{"compound": "ordered Ga₁.₅Al₀.₅NP", "space_group": "No. 35", "system": "under biaxial strain of +3.6% in the (001) plane", "method": "PBE", "volume [Å³ per atom]": 16.5}
{"compound": "AlGa₂O₆Sc", "space_group": "No. 187", "method": "HSE06", "computed band gap [eV]": 4.35}
{"compound": "ordered TiS₁.₅Se₀.₅", "space_group": "No. 156", "method": "PBE+D3(BJ)", "volume [Å³ per atom]": 19.0}
{"compound": "GaP", "space_group": "No. 186", "system": "in the GaAs lattice", "experiment": "unstrained GaP (F-43m): bulk modulus = 88 GPa (293 K)", "method": "PBEsol", "bulk modulus [GPa]": 47}
{"compound": "Mn₂MoP₁₂", "space_group": "No. 15", "method": "PBE", "magnetic moment [μB per atom]": 0.00}
{"compound": "ordered SrHf₀.₅Ti₀.₅O₃", "space_group": "No. 38", "system": "+2.4% axial strain in the [100] direction", "method": "MACE-MPA-0 (machine-learned potential)", "volume [Å³ per atom]": 13.6}
{"compound": "ordered Hf₀.₅Zr₀.₂₅Ti₀.₂₅O₂", "space_group": "No. 160", "method": "r²SCAN+D3(BJ)", "electron effective mass [electron masses]": 2.72}
{"compound": "ordered ZrSe₁.₅Te₀.₅", "system": "nanosheet, in the Mo₂Se₃Te lattice", "method": "PBEsol", "remark": "doubtful", "work function [eV]": 4.89}
{"compound": "Mg3ZnSe4", "space_group": "Cmmm", "method": "revPBE", "remark": "doubtful: it includes the strain energy of another functional's geometry", "formation energy [eV per atom]": -1.03}
{"compound": "ZrGe3O8", "space_group": "C222", "method": "rSCAN", "remark": "doubtful: it includes the strain energy of another functional's geometry", "formation energy [eV per atom]": -2.16}
{"compound": "CdI2-type Se₂Zr", "system": "in the SnSe₂ lattice", "method": "SevenNet-l3i5+D3(BJ) (machine-learned potential)", "elastic constant C44 [GPa]": 9.23, "Poisson's ratio (Hill average)": 0.227}
{"compound": "MoReS₂Te₂", "space_group": "No. 156", "method": "PBE", "density of states within about 0.4 eV of the Fermi level [states/eV per atom]": 0.447}
{"compound": "CGa₆Hf₂", "space_group": "No. 225", "method": "PBEsol", "remark": "doubtful", "mean distance to the nearest neighbour [Å]": 2.322}
{"compound": "cubic antiperovskite AsBa₃N", "system": "+1% [111] uniaxial strain, lateral dimensions fixed", "method": "PET-OMat-S (machine-learned potential)", "energy relative to the unstrained cell [meV/atom]": 0.698, "uniaxial stress, positive in tension [GPa]": 0.676}
{"compound": "rutile O₂Sn", "space_group": "No. 136", "experiment": "band gap = 3.6 eV (n-type)", "method": "WC", "computed smallest direct gap [eV]": 0.299}
{"compound": "C₇GeSi₆", "space_group": "No. 160", "system": "4.5 GPa", "method": "vdW-DF-cx", "density of states within about 0.4 eV of the Fermi level [states/eV per atom]": 0.205}
{"compound": "ordered Cd₀.₅Zn₀.₅S", "space_group": "No. 8", "system": "-0.5% axial strain in the [001] direction", "method": "LDA", "computed smallest direct gap [eV]": 1.584}
{"compound": "Hf₂LaRbS₆", "space_group": "No. 123", "method": "AM05", "remark": "doubtful: it includes the strain energy of another functional's geometry", "formation energy [eV per atom]": -1.55}
{"compound": "Cd₃Ga₈", "space_group": "No. 71", "method": "r2SCAN", "density [g/cm³]": 6.624, "mean distance to the nearest neighbour [Å]": 2.671, "lattice constant a [Å]": 4.016, "lattice constant b [Å]": 4.221, "lattice constant c [Å]": 26.47, "mean distance from the Cd site to its first shell of neighbours [Å]": 3.261}
{"compound": "ScCrFeCoO6", "space_group": "R3", "system": "+0.75% shear strain between [1-100] and [0001]", "method": "PBEsol", "magnetic moment [μB per atom]": 0.80}
{"compound": "Cd2SeTe", "space_group": "P3m1", "system": "+1.5% biaxial strain in the (0001) plane", "method": "PBE+D3", "volume [Å³ per atom]": 32.2}
{"compound": "BiLiO₃", "space_group": "No. 167", "system": "7.5 GPa", "method": "revTPSS", "volume [Å³ per atom]": 11.5}
{"compound": "F₄MgSr", "space_group": "No. 31", "method": "PET-MAD-S 1.6 (machine-learned potential)", "remark": "without LO-TO splitting", "highest zone-center phonon [cm⁻¹]": 533}
{"compound": "Cd₂SSe₂Zn", "space_group": "No. 119", "method": "r2SCAN", "lowest optical phonon at the zone centre (negative if imaginary) [cm⁻¹]": 48.41}